Computed values

Formula, Symmetry, Case, Theory, Remark, Result
monoclinic Al₆GaIn₃As₆Sb₄, C2, "uniaxial strain ∥ [100]: +2%, transverse dimensions constant", GLLB-SC, -, computed smallest direct gap 1.243 eV
monoclinic Al₂SeSCl₂, Pm, -2.4% [010] uniaxial strain, r2SCAN+D3(BJ), -, "hole mass (harmonic mean over directions) 0.704 m_e; median energy of the optical transitions 8.121 eV; energy relative to the unstrained cell 3.854 meV/atom; uniaxial stress, positive in tension -2.065 GPa"
orthorhombic NbO₂, Pbca, -, DFT-r2SCAN, -, density of states within about 0.4 eV of the Fermi level 0.538 states/eV per atom; energy relative to the I41/a structure 81.66 meV/atom
rhombohedral Al₃GaSc₃N₇, R3m, "uniaxial strain ∥ [11̄00]: +2%, transverse dimensions constant", MS0, -, computed band gap 1.56 eV
monoclinic RhRu₅, C2/m, +2.4% isotropic strain within the (001) plane, DFT-r2SCAN, -, lattice constant a 9.975 Å; lattice constant b 2.766 Å; lattice constant c 12.48 Å; density 12.09 g/cm³; mean distance to the nearest neighbour 2.625 Å; shortest distance from Rh to its first shell of neighbours 2.648 Å
alpha-cristobalite SiO₂, -, -, DFT-PBEsol, -, hole mass (harmonic mean over directions) 1.808 m_e
ZnP2, Pna21, at 10 GPa, DFT-HSE06, -, longest distance from P to its first shell of neighbours 2.320 Å; change in volume -10.07 %
ilmenite-type SnMgO₃, R3̄, -, DFT (LDA), -, volume 11.1 Å³ per atom
rhombohedral Ga₂In₂AsSb₃, R3̄m, -0.75% [0001] uniaxial strain, DFT-r2SCAN, -, "energy relative to the unstrained cell 0.166 meV/atom; uniaxial stress, positive in tension -0.326 GPa"
Co₆Nb₇ mu phase, -, "uniaxial strain ∥ [112̄0]: +1.5%, transverse dimensions constant", DFT-PBEsol, -, "density of states within about 0.4 eV of the Fermi level 1.089 states/eV per atom; energy relative to the unstrained cell 3.149 meV/atom; uniaxial stress, positive in tension 5.601 GPa"
Ca8Mg5Zn, Cmmm, at 2 GPa, SG4, -, density of states within about 0.4 eV of the Fermi level 0.794 states/eV per atom
orthorhombic Au₅PtPdFe, Pmm2, -, optB88-vdW, not the ground state; doubtful: it includes the strain energy of another functional's geometry, formation energy 0.08 eV per atom
monoclinic Pb₅Ge₄Si₇, Pm, -, DFT-HSE06, -, density of states within about 0.4 eV of the Fermi level 0.167 states/eV per atom
AuS, P63/mmc, -, DFT (LDA), -, density of states within about 0.2 eV of the Fermi level 0.664 states/eV per atom; mean Fermi velocity 4.901 10⁵ m/s
HfTi2Se6, C2/m, -, DFT-PBEsol, -, volume 22.9 Å³ per atom
RuAgCo, Pmm2, on the lattice of RuIrCo, DFT-PBEsol, -, density of states within about 0.2 eV of the Fermi level 1.245 states/eV per atom; spin polarisation near the Fermi level -43.12 %; largest spin moment on one atom 1.620 μB
monoclinic Ni₈Pt₂Co, C2/m, +0.5% isotropic strain within the (010) plane, DFT-HSE06, -, density of states within about 0.4 eV of the Fermi level 0.346 states/eV per atom; spin polarisation near the Fermi level -35.95 %; largest spin moment on one atom 2.181 μB
tetragonal SnCd₄Te₅, I4/mmm, -, DFT-r2SCAN, -, computed band gap 0.00 eV
tetragonal PtMnLaGe₂, I4̄m2, -3% isotropic strain within the (001) plane, mBEEF, -, density of states within about 0.4 eV of the Fermi level 0.438 states/eV per atom; largest spin moment on one atom 3.848 μB
monoclinic GaLiSTe, Cc, -, DFT-r2SCAN, doubtful, hole mass (harmonic mean over directions) 0.769 m_e
rhombohedral WTiS₃Se, R3m, -, rVV10, -, volume 19.7 Å³ per atom
B2 MnNi, Pm3̄m, -0.5% isotropic strain within the (001) plane, DFT-PBEsol, -, density of states within about 0.2 eV of the Fermi level 0.774 states/eV per atom; mean Fermi velocity 3.299 10⁵ m/s; spin polarisation near the Fermi level -64.60 %; largest spin moment on one atom 3.419 μB; magnetocrystalline anisotropy (positive for an easy axis) -0.008 meV/atom; magnetocrystalline anisotropy per volume (positive for an easy axis) -0.109 MJ/m³
tetragonal V₂NbTiN₄, P4/mmm, -, PET-OMat-S (machine-learned potential), -, elastic constant C44 98.83 GPa; Poisson's ratio (Hill average) 0.285; longitudinal speed of sound in a polycrystal 8.512 km/s; transverse speed of sound in a polycrystal 4.668 km/s; elastic Debye temperature 727.0 K
rhombohedral Pb₅Mg₂S₅Se₂, R3m, -, BEEF-vdW, doubtful: it includes the strain energy of another functional's geometry, formation energy -0.79 eV per atom